{"compound": "P + Tc system (two neutral atoms in free space)", "system": "lowest electronic state found, classical scattering by the repulsive part of the potential, by centre-of-mass energy", "method": "scalar-relativistic ωB97M-V", "remark": "not checked against measurements", "momentum-transfer cross section (at 100 eV) [Å²]": 3.69, "momentum-transfer cross section (at 300 eV) [Å²]": 2.30, "momentum-transfer cross section (at 1000 eV) [Å²]": 1.15, "momentum-transfer cross section (at 3000 eV) [Å²]": 0.554}
{"compound": "Li + Be system (two neutral atoms in free space)", "system": "lowest electronic state found, classical scattering by the repulsive part of the potential, by centre-of-mass energy", "method": "scalar-relativistic r2SCAN", "remark": "not checked against measurements", "momentum-transfer cross section (at 100 eV) [Å²]": 0.685, "momentum-transfer cross section (at 300 eV) [Å²]": 0.268, "momentum-transfer cross section (at 1000 eV) [Å²]": 0.0689}
{"compound": "an isolated pair of neutral B and Re atoms", "system": "lowest electronic state found, classical scattering by the repulsive part of the potential, by centre-of-mass energy", "method": "scalar-relativistic LDA", "remark": "not checked against measurements", "momentum-transfer cross section (at 100 eV) [Å²]": 2.48, "momentum-transfer cross section (at 300 eV) [Å²]": 1.46, "momentum-transfer cross section (at 1000 eV) [Å²]": 0.712, "momentum-transfer cross section (at 3000 eV) [Å²]": 0.326}
{"compound": "Ru + Rh system (two neutral atoms in free space)", "system": "lowest electronic state found, classical scattering by the repulsive part of the potential, by centre-of-mass energy", "method": "scalar-relativistic PBE0", "remark": "not checked against measurements", "momentum-transfer cross section (at 100 eV) [Å²]": 4.45, "momentum-transfer cross section (at 300 eV) [Å²]": 3.01, "momentum-transfer cross section (at 1000 eV) [Å²]": 1.79, "momentum-transfer cross section (at 3000 eV) [Å²]": 0.980}
{"compound": "Mo + Hg system (two neutral atoms in free space)", "system": "lowest electronic state found, classical scattering by the repulsive part of the potential, by centre-of-mass energy", "method": "scalar-relativistic PBE0", "remark": "not checked against measurements", "momentum-transfer cross section (at 100 eV) [Å²]": 5.48, "momentum-transfer cross section (at 300 eV) [Å²]": 3.51, "momentum-transfer cross section (at 1000 eV) [Å²]": 2.05, "momentum-transfer cross section (at 3000 eV) [Å²]": 1.14}
{"compound": "He + As system (two neutral atoms in free space)", "system": "lowest electronic state found, classical scattering by the repulsive part of the potential, by centre-of-mass energy", "method": "scalar-relativistic MP2", "remark": "not checked against measurements", "momentum-transfer cross section (at 100 eV) [Å²]": 1.37, "momentum-transfer cross section (at 300 eV) [Å²]": 0.659, "momentum-transfer cross section (at 1000 eV) [Å²]": 0.246, "momentum-transfer cross section (at 3000 eV) [Å²]": 0.0892}
{"compound": "an isolated pair of neutral S and Ca atoms", "system": "lowest electronic state found, classical scattering by the repulsive part of the potential, by centre-of-mass energy", "method": "scalar-relativistic r2SCAN", "remark": "not checked against measurements", "momentum-transfer cross section (at 100 eV) [Å²]": 3.37, "momentum-transfer cross section (at 300 eV) [Å²]": 1.96, "momentum-transfer cross section (at 1000 eV) [Å²]": 0.865, "momentum-transfer cross section (at 3000 eV) [Å²]": 0.376}
{"compound": "S + Au system (two neutral atoms in free space)", "system": "lowest electronic state found, classical scattering by the repulsive part of the potential, by centre-of-mass energy", "method": "scalar-relativistic Hartree-Fock", "remark": "not checked against measurements", "momentum-transfer cross section (at 100 eV) [Å²]": 4.13, "momentum-transfer cross section (at 300 eV) [Å²]": 2.61, "momentum-transfer cross section (at 1000 eV) [Å²]": 1.42, "momentum-transfer cross section (at 3000 eV) [Å²]": 0.723}
{"compound": "Be + Te system (two neutral atoms in free space)", "system": "lowest electronic state found, classical scattering by the repulsive part of the potential, by centre-of-mass energy", "method": "scalar-relativistic PBE0", "remark": "not checked against measurements", "momentum-transfer cross section (at 100 eV) [Å²]": 2.56, "momentum-transfer cross section (at 300 eV) [Å²]": 1.38, "momentum-transfer cross section (at 1000 eV) [Å²]": 0.613, "momentum-transfer cross section (at 3000 eV) [Å²]": 0.252}
{"compound": "an isolated pair of neutral I and Hg atoms", "system": "lowest electronic state found, classical scattering by the repulsive part of the potential, by centre-of-mass energy", "method": "scalar-relativistic PBE0", "remark": "not checked against measurements", "momentum-transfer cross section (at 100 eV) [Å²]": 5.96, "momentum-transfer cross section (at 300 eV) [Å²]": 3.95, "momentum-transfer cross section (at 1000 eV) [Å²]": 2.31, "momentum-transfer cross section (at 3000 eV) [Å²]": 1.29}
{"compound": "Zr + Sn system (two neutral atoms in free space)", "system": "lowest electronic state found, classical scattering by the repulsive part of the potential, by centre-of-mass energy", "method": "scalar-relativistic LDA", "remark": "not checked against measurements", "momentum-transfer cross section (at 100 eV) [Å²]": 5.28, "momentum-transfer cross section (at 300 eV) [Å²]": 3.31, "momentum-transfer cross section (at 1000 eV) [Å²]": 1.85, "momentum-transfer cross section (at 3000 eV) [Å²]": 0.991}
{"compound": "Zn + Pb system (two neutral atoms in free space)", "system": "lowest electronic state found, classical scattering by the repulsive part of the potential, by centre-of-mass energy", "method": "scalar-relativistic ωB97M-V", "remark": "not checked against measurements", "momentum-transfer cross section (at 100 eV) [Å²]": 4.83, "momentum-transfer cross section (at 300 eV) [Å²]": 3.13, "momentum-transfer cross section (at 1000 eV) [Å²]": 1.76, "momentum-transfer cross section (at 3000 eV) [Å²]": 0.974}
{"compound": "Na + Tl system (two neutral atoms in free space)", "system": "lowest electronic state found, classical scattering by the repulsive part of the potential, by centre-of-mass energy", "method": "scalar-relativistic CCSD(T)", "remark": "not checked against measurements", "momentum-transfer cross section (at 100 eV) [Å²]": 3.95}
{"compound": "an isolated pair of neutral Ge and Tc atoms", "system": "lowest electronic state found, classical scattering by the repulsive part of the potential, by centre-of-mass energy", "method": "scalar-relativistic PBE0", "remark": "not checked against measurements", "momentum-transfer cross section (at 100 eV) [Å²]": 4.34, "momentum-transfer cross section (at 300 eV) [Å²]": 2.72, "momentum-transfer cross section (at 1000 eV) [Å²]": 1.47, "momentum-transfer cross section (at 3000 eV) [Å²]": 0.797}
{"compound": "Fe + Ag system (two neutral atoms in free space)", "system": "lowest electronic state found, classical scattering by the repulsive part of the potential, by centre-of-mass energy", "method": "scalar-relativistic r2SCAN", "remark": "not checked against measurements", "momentum-transfer cross section (at 100 eV) [Å²]": 4.08, "momentum-transfer cross section (at 300 eV) [Å²]": 2.52, "momentum-transfer cross section (at 1000 eV) [Å²]": 1.39, "momentum-transfer cross section (at 3000 eV) [Å²]": 0.755}
{"compound": "Kr + Tl system (two neutral atoms in free space)", "system": "lowest electronic state found, classical scattering by the repulsive part of the potential, by centre-of-mass energy", "method": "scalar-relativistic LDA", "remark": "not checked against measurements", "momentum-transfer cross section (at 100 eV) [Å²]": 5.42, "momentum-transfer cross section (at 300 eV) [Å²]": 3.44, "momentum-transfer cross section (at 1000 eV) [Å²]": 1.96, "momentum-transfer cross section (at 3000 eV) [Å²]": 1.07}
{"compound": "an isolated pair of neutral Mg and Mn atoms", "system": "lowest electronic state found, classical scattering by the repulsive part of the potential, by centre-of-mass energy", "method": "scalar-relativistic CCSD(T)", "remark": "not checked against measurements; less sure, as one determinant describes the pair poorly", "momentum-transfer cross section (at 100 eV) [Å²]": 2.96, "momentum-transfer cross section (at 300 eV) [Å²]": 1.65, "momentum-transfer cross section (at 1000 eV) [Å²]": 0.744, "momentum-transfer cross section (at 3000 eV) [Å²]": 0.340}
{"compound": "an isolated pair of neutral Rb and Re atoms", "system": "lowest electronic state found, classical scattering by the repulsive part of the potential, by centre-of-mass energy", "method": "scalar-relativistic CCSD(T)", "remark": "not checked against measurements; less sure, as one determinant describes the pair poorly", "momentum-transfer cross section (at 100 eV) [Å²]": 5.07, "momentum-transfer cross section (at 300 eV) [Å²]": 3.26, "momentum-transfer cross section (at 1000 eV) [Å²]": 1.84}
{"compound": "B + Pt system (two neutral atoms in free space)", "system": "lowest electronic state found, classical scattering by the repulsive part of the potential, by centre-of-mass energy", "method": "scalar-relativistic r2SCAN", "remark": "not checked against measurements", "momentum-transfer cross section (at 100 eV) [Å²]": 2.51, "momentum-transfer cross section (at 300 eV) [Å²]": 1.53, "momentum-transfer cross section (at 1000 eV) [Å²]": 0.742, "momentum-transfer cross section (at 3000 eV) [Å²]": 0.339}
{"compound": "Ne + Ti system (two neutral atoms in free space)", "system": "lowest electronic state found, classical scattering by the repulsive part of the potential, by centre-of-mass energy", "method": "scalar-relativistic ωB97M-V", "remark": "not checked against measurements", "momentum-transfer cross section (at 100 eV) [Å²]": 2.56, "momentum-transfer cross section (at 300 eV) [Å²]": 1.37, "momentum-transfer cross section (at 1000 eV) [Å²]": 0.656, "momentum-transfer cross section (at 3000 eV) [Å²]": 0.277}
{"compound": "an isolated pair of neutral B and Cd atoms", "system": "lowest electronic state found, classical scattering by the repulsive part of the potential, by centre-of-mass energy", "method": "scalar-relativistic Hartree-Fock", "remark": "not checked against measurements", "momentum-transfer cross section (at 100 eV) [Å²]": 2.49, "momentum-transfer cross section (at 300 eV) [Å²]": 1.42, "momentum-transfer cross section (at 1000 eV) [Å²]": 0.660, "momentum-transfer cross section (at 3000 eV) [Å²]": 0.281}
{"compound": "Fe + Cd system (two neutral atoms in free space)", "system": "lowest electronic state found, classical scattering by the repulsive part of the potential, by centre-of-mass energy", "method": "scalar-relativistic ωB97M-V", "remark": "not checked against measurements", "momentum-transfer cross section (at 100 eV) [Å²]": 4.33, "momentum-transfer cross section (at 300 eV) [Å²]": 2.62, "momentum-transfer cross section (at 1000 eV) [Å²]": 1.41, "momentum-transfer cross section (at 3000 eV) [Å²]": 0.763}
{"compound": "Sc + Ag system (two neutral atoms in free space)", "system": "lowest electronic state found, classical scattering by the repulsive part of the potential, by centre-of-mass energy", "method": "scalar-relativistic CCSD(T)", "remark": "not checked against measurements", "momentum-transfer cross section (at 100 eV) [Å²]": 4.06, "momentum-transfer cross section (at 300 eV) [Å²]": 2.49, "momentum-transfer cross section (at 1000 eV) [Å²]": 1.37, "momentum-transfer cross section (at 3000 eV) [Å²]": 0.698}
{"compound": "Ge + Pt system (two neutral atoms in free space)", "system": "lowest electronic state found, classical scattering by the repulsive part of the potential, by centre-of-mass energy", "method": "scalar-relativistic MP2", "remark": "not checked against measurements", "momentum-transfer cross section (at 100 eV) [Å²]": 4.63, "momentum-transfer cross section (at 300 eV) [Å²]": 3.07}
{"compound": "Li + Hg system (two neutral atoms in free space)", "system": "lowest electronic state found, classical scattering by the repulsive part of the potential, by centre-of-mass energy", "method": "scalar-relativistic Hartree-Fock", "remark": "not checked against measurements", "momentum-transfer cross section (at 100 eV) [Å²]": 2.37, "momentum-transfer cross section (at 300 eV) [Å²]": 1.24, "momentum-transfer cross section (at 1000 eV) [Å²]": 0.554, "momentum-transfer cross section (at 3000 eV) [Å²]": 0.234}
{"compound": "Cl + Zn system (two neutral atoms in free space)", "system": "lowest electronic state found, classical scattering by the repulsive part of the potential, by centre-of-mass energy", "method": "scalar-relativistic MP2", "remark": "not checked against measurements", "momentum-transfer cross section (at 100 eV) [Å²]": 3.18, "momentum-transfer cross section (at 300 eV) [Å²]": 1.87, "momentum-transfer cross section (at 1000 eV) [Å²]": 0.986, "momentum-transfer cross section (at 3000 eV) [Å²]": 0.471}
{"compound": "Sb + Hg system (two neutral atoms in free space)", "system": "lowest electronic state found, classical scattering by the repulsive part of the potential, by centre-of-mass energy", "method": "scalar-relativistic MP2", "remark": "not checked against measurements", "momentum-transfer cross section (at 100 eV) [Å²]": 5.84, "momentum-transfer cross section (at 300 eV) [Å²]": 3.90}
{"compound": "Na + Os system (two neutral atoms in free space)", "system": "lowest electronic state found, classical scattering by the repulsive part of the potential, by centre-of-mass energy", "method": "scalar-relativistic PBE0", "remark": "not checked against measurements", "momentum-transfer cross section (at 100 eV) [Å²]": 3.62, "momentum-transfer cross section (at 300 eV) [Å²]": 2.17, "momentum-transfer cross section (at 1000 eV) [Å²]": 1.11, "momentum-transfer cross section (at 3000 eV) [Å²]": 0.560}
{"compound": "isolated system of two neutral mercury atoms", "system": "lowest electronic state found, classical scattering by the repulsive part of the potential, by centre-of-mass energy", "method": "scalar-relativistic LDA", "remark": "not checked against measurements", "momentum-transfer cross section (at 100 eV) [Å²]": 6.24, "momentum-transfer cross section (at 300 eV) [Å²]": 4.11, "momentum-transfer cross section (at 1000 eV) [Å²]": 2.41, "momentum-transfer cross section (at 3000 eV) [Å²]": 1.39}
{"compound": "Ge + Re system (two neutral atoms in free space)", "system": "lowest electronic state found, classical scattering by the repulsive part of the potential, by centre-of-mass energy", "method": "scalar-relativistic MP2", "remark": "not checked against measurements; less sure, as one determinant describes the pair poorly", "momentum-transfer cross section (at 100 eV) [Å²]": 4.59}
{"compound": "Ar + Ru system (two neutral atoms in free space)", "system": "lowest electronic state found, classical scattering by the repulsive part of the potential, by centre-of-mass energy", "method": "scalar-relativistic CCSD(T)", "remark": "not checked against measurements; less sure, as one determinant describes the pair poorly", "momentum-transfer cross section (at 100 eV) [Å²]": 3.89, "momentum-transfer cross section (at 300 eV) [Å²]": 2.40, "momentum-transfer cross section (at 1000 eV) [Å²]": 1.28, "momentum-transfer cross section (at 3000 eV) [Å²]": 0.621}
{"compound": "Rb + Zr system (two neutral atoms in free space)", "system": "lowest electronic state found, classical scattering by the repulsive part of the potential, by centre-of-mass energy", "method": "scalar-relativistic ωB97M-V", "remark": "not checked against measurements", "momentum-transfer cross section (at 100 eV) [Å²]": 5.12, "momentum-transfer cross section (at 300 eV) [Å²]": 3.11, "momentum-transfer cross section (at 1000 eV) [Å²]": 1.61, "momentum-transfer cross section (at 3000 eV) [Å²]": 0.838}